Relaxed structures from a DFT study of these cases:
- C on O's site with added H near the interface of amorphous Al2O3 on amorphous In3GaZn2O8
- C on O's site near the interface of amorphous Al2O3 on amorphous In3GaZn2O8

They can include metastable forms and reference structures, such as a clean host or a free molecule. Learned potentials proposed many of the starting structures, and made any amorphous part.

A periodic cell (Al52CGa10In30O157Zn20, charge +2), relaxed in HSE06:
270
Lattice="11 0 0 0 11 0 0 0 26.1985" pbc="T T T"
O 0.363 10.104 0.223
O 7.562 9.443 0.288
In 8.318 3.465 0.372
In 2.6 3.805 0.618
O 5.615 7.153 0.63
Zn 3.569 0.408 0.788
Zn 6.871 0.165 0.855
Ga 5.791 5.267 1.042
O 9.314 5.123 1.058
In 3.554 7.503 1.089
In 9.421 9.165 1.136
O 6.015 3.171 1.17
O 1.404 7.741 1.175
O 3.912 5.253 1.397
In 0.145 6.062 1.415
Zn 0.088 2.544 1.573
O 3.304 9.728 1.749
O 9.236 2.291 1.797
O 3.32 2.118 1.909
Zn 1.368 9.753 1.936
O 1.094 4.059 2.305
O 9.476 7.508 2.411
O 5.856 0.16 2.511
O 0.872 0.895 2.576
Zn 8.501 5.747 2.696
O 8.881 10.564 2.659
In 5.351 2.172 2.82
O 6.571 5.663 2.774
O 4.04 7.33 3.158
Ga 2.338 1.655 3.445
Zn 4.154 5.252 3.365
Ga 10.373 0.21 3.518
In 4.369 9.599 3.532
Zn 8.973 2.77 3.619
O 0.236 9.509 3.57
O 0.605 6.579 3.669
O 7.212 2.059 3.917
O 9.54 4.566 4.127
Ga 10.202 7.79 4.103
O 4.725 3.596 4.218
In 7.337 10.805 4.212
O 3.568 0.51 4.255
Zn 2.398 7.221 4.251
O 6.194 9.047 4.261
In 0.699 4.531 4.352
In 6.41 6.997 4.514
O 10.104 1.525 4.76
O 2.665 5.389 4.801
O 1.793 2.686 4.879
O 8.518 7.217 4.991
O 3.038 8.845 5.173
Zn 1.245 9.53 5.237
In 6.459 2.932 5.619
O 6.834 5.031 5.691
O 10.843 8.191 5.849
O 8.79 10.319 5.764
Zn 4.34 0.682 5.992
O 6.343 0.651 5.954
In 3.33 3.955 6.012
In 8.91 5.12 6.061
O 5.228 7.096 6.27
Zn 1.304 1.661 6.541
O 0.11 4.857 6.591
In 9.41 1.079 6.725
O 4.666 2.527 6.655
O 1.063 10.758 6.651
O 8.305 3.01 6.786
In 8.809 8.516 6.838
Zn 0.329 6.737 7.052
In 3.991 8.488 7.081
Zn 5.827 5.583 7.275
O 2.183 3.108 7.557
O 9.234 6.54 7.578
O 4.302 10.572 7.616
O 1.835 7.901 7.729
In 6.475 10.998 7.936
O 10.939 1.784 8.017
O 7.041 8.984 7.958
Ga 0.827 9.524 7.984
O 4.15 4.878 8.058
In 0.379 3.785 8.505
O 10.141 9.059 8.538
O 8.352 0.792 8.559
In 3.989 2.733 8.648
In 7.693 2.9 8.834
O 6.778 4.861 8.883
O 5.816 1.725 9.075
Zn 8.46 5.849 9.213
O 4.273 8.458 9.211
O 9.484 4.161 9.487
Zn 2.301 7.66 9.621
O 1.555 10.053 9.576
Zn 0.896 0.954 9.754
O 2.848 1.446 9.827
In 3.604 10.462 9.752
In 6.598 8.45 9.892
In 4.808 5.371 9.986
Ga 10.162 8.27 10.249
O 1.349 4.018 10.369
O 8.508 7.402 10.375
O 0.558 7.112 10.462
In 8.769 0.356 10.686
O 4.36 3.462 10.705
O 6.929 10.334 10.738
O 10.481 1.548 10.928
O 7.758 2.312 10.918
O 3.192 6.507 10.911
O 5.924 6.774 10.894
Zn 5.814 2.113 11.08
Ga 2.588 2.949 11.38
O 9.964 9.658 11.432
In 9.29 3.57 11.491
In 1.453 5.661 11.75
O 4.073 9.879 11.724
In 4.37 7.817 12.124
O 1.89 1.437 12.232
Zn 7.797 6.885 12.178
O 8.083 4.972 12.505
Zn 6.038 10.36 12.559
O 5.371 1.266 12.75
Ga 0.126 1.466 12.813
O 2.616 4.212 12.778
O 6.287 8.355 12.752
O 10.674 3.277 12.975
O 9.408 0.54 13.129
Ga 9.595 9.65 13.259
In 3.279 0.262 13.415
O 0.401 5.941 13.563
O 8.779 8.049 13.569
Zn 4.093 4.928 13.764
O 3.793 6.886 13.816
O 5.774 4.005 13.943
Al 7.619 4.377 14.134
Ga 5.955 2.19 14.226
O 1.223 8.557 14.249
Al 10.895 4.402 14.27
O 7.759 2.561 14.45
O 6.572 10.366 14.603
O 0.568 1.219 14.727
In 6.986 8.304 14.667
O 9.318 4.665 14.905
Al 0.67 7.012 14.917
C 1.915 9.352 15.044
O 9.958 10.042 15.112
In 9.059 1.111 15.208
O 7.219 5.731 15.356
O 3.016 8.955 15.516
Al 3.659 7.235 15.614
O 0.885 4.102 15.683
O 5.34 1.505 15.881
O 4.075 5.439 15.873
O 1.963 6.548 15.949
O 10.197 7.138 15.94
Al 0.783 10.76 15.875
O 5.524 7.499 15.979
Al 1.165 2.358 16.141
Al 8.882 5.906 16.061
Al 6.173 10.942 16.209
O 2.939 3.103 16.323
Al 2.427 4.847 16.421
Al 5.735 5.666 16.418
Al 9.714 8.819 16.415
O 10.25 2.216 16.632
O 8.018 8.32 16.627
O 7.817 0.31 16.803
O 1.64 0.876 16.965
Al 4.496 2.65 16.988
O 0.119 9.615 17.14
O 5.654 4.015 17.261
O 5.46 9.722 17.298
O 8.763 4.914 17.527
Al 6.442 8.131 17.509
Al 9.383 3.269 17.659
O 3.831 7.614 17.829
O 7.758 2.675 18.029
O 6.576 6.243 17.995
Al 7.102 4.332 18.234
O 2.366 5.128 18.225
Al 4.06 9.276 18.324
Al 7.793 0.987 18.438
O 2.605 10.135 18.413
O 4.106 1.787 18.457
Al 2.385 0.957 18.71
Al 0.896 9.502 18.741
O 1.309 2.542 18.849
Al 2.687 6.775 18.841
O 1.286 7.783 19.076
O 6.354 0.394 19.224
O 6.782 8.417 19.244
O 9.957 3.306 19.321
Al 1.29 4.247 19.332
O 9.286 0.729 19.361
O 10.215 8.961 19.438
O 0.755 0.149 19.613
Al 10.825 1.759 19.626
O 0.061 5.501 19.562
Al 7.203 6.702 19.716
Al 10.694 7.279 19.925
Al 4.951 1.391 20.011
O 7.443 4.653 19.955
O 8.94 6.66 19.955
Al 9.405 4.898 20.078
O 4.518 9.252 20.152
Al 6.337 9.858 20.35
Al 9.483 10.237 20.327
O 3.248 0.802 20.518
O 3.421 6.617 20.464
O 5.911 6.313 20.892
O 5.825 2.737 20.961
O 1.994 4.183 20.979
O 7.949 10.103 21.094
Al 4.8 7.688 21.242
O 0.428 1.863 21.338
Al 6.083 4.561 21.363
Al 0.956 0.136 21.495
O 5.509 0.261 21.456
Al 3.731 10.35 21.524
O 0.142 7.3 21.646
O 2.01 9.708 21.572
Al 2.995 5.459 21.712
O 9.742 4.618 21.791
O 10.385 10.406 21.802
O 6.163 8.685 21.963
Al 1.413 2.999 22.169
Al 6.418 1.607 22.279
O 4.39 4.52 22.284
Al 1.661 8.075 22.422
O 3.624 8.188 22.542
Al 0.134 5.696 22.616
O 8.102 2.117 22.707
Al 7.551 9.447 22.681
O 1.923 6.26 22.83
O 7.137 4.734 22.86
Al 8.688 3.833 22.963
O 2.789 2.334 23.068
O 0.687 4.018 23.335
O 3.924 10.79 23.359
O 1.001 0.358 23.476
O 8.994 8.829 23.505
Al 10.457 9.959 23.48
Al 4.157 3.323 23.564
O 7.035 10.957 23.63
O 5.572 2.263 23.72
Al 2.631 0.789 23.927
O 0.723 8.735 23.891
O 10.128 5.908 24.042
O 5.027 6.405 24.118
Al 4.152 7.868 24.192
Al 8.358 1.209 24.256
Al 6.565 5.708 24.255
Al 5.38 10.741 24.375
Al 9.324 7.351 24.511
O 9.796 0.261 24.6
O 9.274 3.44 24.596
O 7.601 7.051 24.844
O 5.414 9.035 24.802
Al 10.976 4.032 24.935
O 4.052 3.367 25.33
O 2.841 8.07 25.347
Al 0.472 0.677 25.378
O 2.293 0.711 25.604
Al 5.694 2.532 25.641
O 6.625 4.579 25.614
O 7.449 1.717 25.692
Al 1.032 8.419 25.658
O 0.348 2.414 25.823
Al 6.585 8.163 25.81
O 5.172 0.703 25.862
O 10.265 7.823 25.915
O 1.059 4.981 25.989

A periodic cell (Al52Ga10In30O158Zn20), relaxed in r2SCAN:
270
Lattice="11 0 0 0 11 0 0 0 26.1985" pbc="T T T"
O 7.56 9.484 0.237
O 0.314 10.053 0.211
In 8.225 3.488 0.496
O 5.581 7.199 0.634
In 2.593 3.808 0.66
Zn 6.911 0.216 0.848
Zn 3.547 0.402 0.75
O 9.241 5.158 1.055
Ga 5.771 5.312 1.053
In 3.498 7.519 1.089
O 1.335 7.727 1.123
In 9.404 9.116 1.113
O 5.994 3.147 1.175
O 3.893 5.278 1.402
In 0.115 6.02 1.424
Zn 0.084 2.487 1.642
O 3.278 9.731 1.728
O 9.227 2.257 1.814
O 3.296 2.078 1.897
Zn 1.346 9.701 1.953
O 1.068 4.058 2.272
O 9.494 7.486 2.408
O 5.882 0.121 2.485
O 0.88 0.846 2.592
O 8.889 10.525 2.657
O 6.549 5.652 2.775
Zn 8.491 5.744 2.761
In 5.34 2.128 2.868
O 3.992 7.362 3.157
Zn 4.208 5.298 3.391
Ga 2.362 1.589 3.478
In 4.382 9.583 3.541
Ga 10.37 0.147 3.566
O 0.261 9.466 3.6
Zn 8.971 2.726 3.664
O 0.63 6.566 3.656
O 7.21 1.997 3.968
O 9.535 4.54 4.097
Ga 10.229 7.768 4.131
O 4.744 3.612 4.216
O 3.695 0.546 4.283
Zn 2.403 7.243 4.34
O 6.204 9.008 4.31
In 7.357 10.761 4.285
In 0.72 4.521 4.371
In 6.43 6.952 4.607
O 10.114 1.502 4.768
O 2.695 5.396 4.802
O 1.82 2.655 4.895
O 8.56 7.165 5.008
O 3.07 8.879 5.242
Zn 1.264 9.52 5.298
In 6.531 2.856 5.731
O 6.857 4.994 5.757
O 8.873 10.239 5.759
O 10.903 8.147 5.882
In 3.386 3.927 5.98
Zn 4.428 0.626 6.091
O 6.425 0.58 6.12
In 8.963 5.061 6.087
O 5.195 7.027 6.34
Zn 1.37 1.679 6.613
O 0.177 4.831 6.553
O 4.692 2.508 6.697
O 0.882 10.796 6.66
In 9.529 0.992 6.774
O 8.417 2.977 6.819
In 8.809 8.462 6.91
Zn 0.395 6.705 7.087
In 4.075 8.492 7.207
Zn 5.862 5.547 7.37
O 2.256 3.14 7.601
O 9.335 6.484 7.609
O 1.903 7.921 7.791
O 4.309 10.565 7.752
Ga 0.832 9.522 8.021
O 0.009 1.874 8.105
O 7.045 8.843 8.078
O 4.201 4.903 8.249
In 6.568 10.934 8.19
O 8.523 0.771 8.636
In 0.49 3.888 8.579
O 10.167 8.994 8.588
In 4.044 2.773 8.73
In 7.851 2.877 8.897
O 6.878 4.848 8.948
O 5.912 1.84 9.086
Zn 8.561 5.808 9.233
O 4.312 8.46 9.49
O 9.6 4.142 9.623
Zn 2.374 7.489 9.623
O 1.516 10.194 9.559
Zn 0.906 1.061 9.698
In 3.563 10.517 9.852
O 2.858 1.555 10.014
In 4.982 5.346 10.148
In 6.691 8.424 10.147
Ga 10.224 8.218 10.302
O 8.589 7.302 10.445
O 6.809 10.536 10.405
O 0.623 7.043 10.488
O 1.348 3.893 10.617
In 8.826 0.257 10.829
O 4.511 3.442 10.873
O 7.88 2.285 11.005
O 3.236 6.442 11.017
Zn 5.941 2.067 11.083
O 10.643 1.449 11.171
O 6.092 6.619 11.238
O 9.938 9.534 11.521
Ga 2.796 2.99 11.57
In 9.519 3.421 11.616
In 1.436 5.624 11.859
O 3.566 9.969 11.858
In 4.263 8.01 11.992
Zn 7.938 6.517 12.162
O 6.152 8.85 12.3
Zn 6.561 10.679 12.634
O 2.31 1.57 12.72
O 5.34 1.302 12.836
O 8.44 4.779 12.822
Ga 0.494 1.423 12.851
O 2.772 4.361 12.929
O 8.409 0.045 12.993
O 10.721 3.058 13.322
Ga 9.532 9.374 13.396
In 3.651 0.157 13.578
O 0.241 5.83 13.626
O 8.393 7.776 13.561
Zn 4.293 5.141 13.766
O 4.386 7.159 13.892
O 10.873 0.207 14.027
O 5.882 4.062 13.984
O 0.255 8.737 14.183
Ga 5.973 2.267 14.283
In 6.495 8.217 14.291
Al 7.72 4.296 14.378
Al 10.82 4.343 14.495
O 2.63 9.576 14.503
O 7.78 2.482 14.571
O 5.784 10.229 14.607
Al 0.535 7.137 14.798
In 9.049 0.868 15.078
O 8.979 9.764 15.2
Al 0.99 10.278 15.165
O 9.343 4.444 15.483
O 7.247 5.612 15.546
O 2.02 6.64 15.589
O 1.8 0.809 15.678
Al 3.72 7.387 15.675
O 3.29 9.147 15.74
O 5.211 1.521 15.849
O 0.889 4.066 15.857
O 4.109 5.538 15.885
O 10.27 7.046 16.034
O 5.64 7.523 16.093
Al 5.997 10.918 16.199
Al 2.439 4.93 16.298
Al 1.324 2.319 16.398
O 3.017 3.194 16.364
Al 8.763 6.172 16.38
Al 9.692 8.738 16.404
O 10.368 2.037 16.505
Al 5.735 5.686 16.521
O 7.619 0.376 16.708
O 0.232 9.655 16.739
O 8.199 7.891 16.949
Al 4.522 2.695 17.02
Al 9.514 3.465 17.157
O 5.682 4.002 17.329
O 5.515 9.723 17.409
Al 6.545 8.142 17.545
O 3.704 7.658 17.726
O 8.832 5.089 17.831
O 7.965 2.801 17.858
O 2.232 5.215 18.092
O 6.488 6.217 18.119
Al 4.002 9.316 18.219
O 2.638 10.363 18.17
Al 7.813 1.113 18.277
Al 7.157 4.347 18.274
O 1.434 2.33 18.357
Al 0.883 9.631 18.411
O 4.171 1.836 18.51
Al 2.569 6.833 18.769
Al 2.562 0.985 18.911
O 10.367 3.457 18.922
O 1.274 7.987 18.976
Al 1.075 4.298 19.116
O 10.123 9.092 19.11
O 6.433 0.536 19.195
O 9.299 0.813 19.224
Al 10.864 1.744 19.307
O 6.75 8.445 19.288
O 0.79 0.143 19.457
O 0.067 5.733 19.457
Al 9.403 5.032 19.79
Al 7.167 6.743 19.767
Al 10.633 7.462 19.811
Al 5.066 1.475 20.036
O 7.454 4.655 19.996
O 8.899 6.792 19.983
O 4.446 9.309 20.074
Al 9.435 10.296 20.176
Al 6.311 9.93 20.274
O 3.367 6.651 20.356
O 3.244 0.886 20.57
O 1.9 4.155 20.76
O 5.868 6.339 20.922
O 5.867 2.772 21.01
O 7.933 10.163 21.016
O 0.462 1.895 21.051
Al 4.75 7.725 21.183
Al 0.942 0.158 21.368
O 5.498 0.296 21.389
Al 6.092 4.584 21.376
O 9.796 4.598 21.504
Al 2.913 5.433 21.541
O 0.081 7.47 21.536
O 2.029 9.748 21.493
Al 3.748 10.39 21.503
O 10.378 10.401 21.642
O 6.093 8.763 21.914
Al 1.329 3.023 22.035
O 4.31 4.545 22.199
Al 1.625 8.124 22.33
Al 6.485 1.607 22.354
Al 0.008 5.759 22.392
O 3.569 8.153 22.508
O 1.791 6.229 22.639
Al 7.488 9.554 22.618
O 8.147 2.267 22.69
Al 8.802 4.101 22.921
O 7.143 4.821 22.86
O 2.717 2.418 23.015
O 0.546 3.991 23.242
O 0.975 0.432 23.285
O 3.908 10.84 23.304
O 8.937 8.916 23.43
Al 10.418 10.021 23.357
O 6.931 0.048 23.516
Al 4.105 3.387 23.534
O 9.742 5.9 23.649
O 5.546 2.36 23.703
Al 2.582 0.832 23.826
O 0.696 8.799 23.814
O 4.949 6.368 24.125
Al 4.106 7.854 24.167
Al 8.598 1.601 24.292
Al 6.52 5.739 24.261
Al 9.213 7.389 24.377
Al 5.351 10.763 24.352
O 9.829 0.335 24.527
O 9.313 3.377 24.581
O 7.519 7.117 24.813
O 5.35 9.051 24.779
Al 0.06 3.819 24.924
O 3.995 3.379 25.315
O 2.775 8.036 25.296
Al 0.468 0.592 25.4
O 2.275 0.589 25.501
Al 5.666 2.554 25.616
O 6.591 4.609 25.621
Al 0.975 8.391 25.593
O 7.463 1.77 25.662
O 5.158 0.732 25.833
O 10.224 7.756 25.769
Al 6.536 8.22 25.812
O 0.379 2.311 25.86
O 1.001 4.933 25.916

A periodic cell (Al52CGa10HIn30O157Zn20, charge -1), relaxed in r2SCAN:
271
Lattice="11 0 0 0 11 0 0 0 26.1985" pbc="T T T"
O 0.339 10.056 0.223
O 7.552 9.464 0.269
In 8.278 3.501 0.361
In 2.558 3.728 0.662
O 5.574 7.138 0.718
Zn 6.942 0.229 0.825
Zn 3.623 0.313 0.772
O 9.234 5.164 1.034
Ga 5.74 5.235 1.062
In 3.479 7.43 1.118
In 9.409 9.111 1.095
O 5.971 3.171 1.162
O 1.319 7.731 1.203
O 3.858 5.198 1.434
In 0.084 6.031 1.418
Zn 0.049 2.392 1.63
O 9.181 2.225 1.704
O 3.278 9.662 1.744
O 3.292 2.014 1.914
Zn 1.346 9.716 1.969
O 1.045 3.94 2.282
O 5.843 0.094 2.433
O 9.422 7.489 2.413
O 0.863 0.769 2.579
O 8.848 10.525 2.576
Zn 8.461 5.706 2.723
In 5.319 2.105 2.795
O 6.532 5.583 2.777
O 3.945 7.253 3.179
Zn 4.129 5.186 3.431
Ga 10.315 0.085 3.528
Ga 2.338 1.532 3.471
Zn 8.859 2.728 3.517
O 0.554 6.493 3.607
O 0.228 9.429 3.626
In 4.294 9.452 3.561
O 7.154 1.964 3.926
O 9.442 4.492 4.024
Ga 10.189 7.725 4.11
In 7.27 10.702 4.147
O 4.7 3.516 4.206
O 6.158 8.926 4.224
O 3.562 0.371 4.265
In 0.642 4.419 4.312
Zn 2.297 7.114 4.264
In 6.429 6.881 4.539
O 10.039 1.517 4.597
O 2.641 5.283 4.81
O 1.774 2.57 4.883
O 8.544 7.129 5.005
O 2.916 8.723 5.186
Zn 1.163 9.5 5.368
In 6.31 2.885 5.61
O 8.872 10.181 5.551
O 6.872 4.993 5.656
O 10.851 8.092 5.885
Zn 4.329 0.487 6.031
O 6.366 0.498 5.979
In 8.969 4.977 6.07
In 3.138 3.88 6.173
O 5.107 6.873 6.174
O 0.122 4.853 6.304
In 9.17 1.058 6.474
Zn 1.164 1.608 6.521
O 4.513 2.358 6.59
O 8.107 2.954 6.741
In 8.894 8.412 6.816
O 1.114 10.682 6.844
In 3.875 8.215 7.05
Zn 0.392 6.571 7.06
Zn 5.862 5.483 7.266
O 10.59 2.127 7.437
O 4.327 10.239 7.543
O 2.121 2.833 7.737
O 9.369 6.427 7.651
O 1.771 7.781 7.84
O 7.149 8.71 7.885
O 4.158 4.717 7.997
In 6.455 10.748 7.98
Ga 0.9 9.49 8.199
O 8.369 0.564 8.378
In 4.001 2.533 8.663
O 10.142 9.165 8.748
In 7.751 2.792 8.834
O 5.947 1.711 8.91
O 6.799 4.862 8.879
In 0.355 3.087 9.069
O 4.413 7.92 9.117
Zn 8.614 5.613 9.237
O 9.4 3.87 9.696
Zn 2.216 7.564 9.787
In 6.547 8.1 9.796
O 1.807 9.655 9.805
In 3.984 10.025 9.771
O 3.351 0.978 9.859
In 4.723 5.306 9.946
O 6.117 10.134 10.13
In 9.235 0.14 10.209
O 10.884 1.328 10.233
O 1.771 3.995 10.292
Ga 10.078 8.112 10.31
O 8.459 7.208 10.397
Zn 1.584 0.53 10.537
O 0.462 6.999 10.601
O 4.557 3.331 10.651
Zn 5.866 1.674 10.896
O 7.9 1.716 10.861
O 3.142 6.408 11.017
O 5.969 6.495 11.116
Ga 2.913 3.069 11.513
O 9.771 9.546 11.514
In 9.145 3.04 11.833
In 1.319 5.475 11.833
O 3.796 9.438 11.842
O 1.997 1.628 12.077
Zn 7.794 6.447 12.153
O 10.785 4.085 12.349
In 4.473 7.435 12.306
O 7.858 4.576 12.582
O 5.317 1.19 12.656
O 6.217 8.513 12.744
Zn 5.525 10.304 12.71
O 2.906 4.356 12.808
O 9.948 1.475 13.197
Ga 9.877 8.976 13.291
In 2.395 9.494 13.417
Ga 0.788 1.482 13.453
O 8.671 7.579 13.516
O 0.564 8.38 13.711
O 0.818 5.727 13.974
O 3.362 7.686 14.012
Al 10.899 4.267 14.08
Ga 5.883 1.999 14.184
O 5.63 3.845 14.229
Al 7.469 4.222 14.269
C 1.712 0.148 14.445
Zn 3.801 4.406 14.409
H 2.653 0.733 14.488
O 7.678 2.424 14.453
O 0.901 2.956 14.645
In 7.1 8.523 14.613
O 6.39 10.512 14.638
O 9.455 9.964 14.826
O 9.39 4.534 14.946
Al 0.695 7.119 14.948
In 9.154 1.11 15.151
O 7.228 5.703 15.348
Al 3.599 7.572 15.812
O 5.251 1.569 15.941
O 4.03 5.759 15.885
Al 8.938 5.969 15.918
O 10.166 7.276 15.878
O 5.582 7.688 15.946
O 3.12 9.35 16.089
O 3.008 3.51 16.247
O 1.894 6.859 16.188
Al 6.214 0.095 16.273
Al 9.739 8.991 16.329
Al 1.749 10.553 16.267
Al 1.195 2.626 16.381
Al 5.742 5.864 16.413
O 10.371 2.094 16.623
O 8.038 8.511 16.615
Al 2.346 5.181 16.73
O 7.884 0.414 16.787
O 1.973 1.157 17
Al 4.538 2.865 16.97
O 0.267 9.731 16.986
O 0.673 4.269 17.072
O 5.721 4.192 17.235
Al 9.791 3.576 17.431
O 5.535 9.89 17.364
O 8.892 5.154 17.489
Al 6.495 8.286 17.508
Al 3.883 9.429 17.7
O 8.033 2.896 17.826
O 3.928 7.704 17.907
O 6.632 6.422 17.959
Al 7.268 4.476 18.113
Al 7.935 1.247 18.344
O 2.593 10.303 18.416
O 4.178 2.069 18.48
O 2.558 5.336 18.477
Al 2.517 1.163 18.809
Al 0.844 9.646 18.751
O 1.425 2.596 18.999
Al 2.771 7.003 19.022
O 6.452 0.666 19.127
O 1.328 7.989 19.148
O 10.142 3.478 19.218
Al 1.149 4.381 19.154
O 6.845 8.59 19.229
O 10.159 9.105 19.334
O 9.281 0.879 19.439
O 0.029 5.732 19.475
Al 10.857 1.871 19.646
O 0.74 0.232 19.651
Al 7.212 6.862 19.69
O 7.5 4.776 19.868
Al 10.677 7.434 19.92
Al 5.056 1.607 19.989
Al 9.418 5.042 19.998
O 8.926 6.824 20.04
Al 6.332 10.103 20.156
Al 9.411 10.326 20.323
O 4.664 9.365 20.405
O 3.372 0.941 20.476
O 3.415 6.823 20.637
O 5.918 6.448 20.849
O 5.884 2.939 20.948
O 1.833 4.355 20.968
O 7.872 10.077 21.086
Al 6.121 4.722 21.325
O 5.65 0.47 21.404
O 0.377 1.919 21.385
Al 4.845 7.83 21.418
Al 0.894 0.195 21.543
Al 3.773 10.496 21.491
O 0.156 7.434 21.637
O 2.046 9.843 21.586
O 9.812 4.635 21.673
Al 2.924 5.546 21.722
O 10.332 10.425 21.807
Al 1.365 3.112 22.132
Al 6.467 1.816 22.275
O 4.353 4.63 22.259
Al 1.691 8.159 22.441
O 6.149 8.534 22.438
Al 0.092 5.765 22.562
O 8.138 2.273 22.741
O 3.556 8.246 22.682
Al 7.516 9.487 22.712
O 7.16 4.878 22.848
O 1.845 6.309 22.884
O 2.759 2.423 23.039
Al 8.798 4.094 23.03
O 3.998 10.915 23.298
O 0.631 4.06 23.371
O 1.011 0.418 23.473
O 8.966 8.86 23.526
Al 10.405 9.954 23.484
Al 4.121 3.437 23.551
O 7.061 0.004 23.671
O 5.576 2.431 23.698
O 9.792 5.902 23.789
Al 2.661 0.854 23.898
O 0.721 8.802 23.901
Al 8.394 1.298 24.243
O 4.928 6.373 24.247
Al 6.51 5.761 24.27
Al 4.113 7.878 24.28
Al 5.402 10.735 24.379
Al 9.2 7.356 24.48
O 9.807 0.286 24.601
O 9.332 3.423 24.644
O 7.514 7.088 24.928
Al 0.054 3.845 24.993
O 5.271 9.088 24.997
O 3.985 3.377 25.328
Al 0.522 0.595 25.363
O 2.764 8 25.395
O 2.344 0.595 25.572
Al 5.668 2.577 25.606
O 6.578 4.57 25.588
O 7.438 1.757 25.672
Al 0.993 8.389 25.66
O 5.169 0.76 25.824
O 10.243 7.739 25.846
O 0.457 2.318 25.873
Al 6.505 8.192 25.9
O 1.005 4.949 25.995
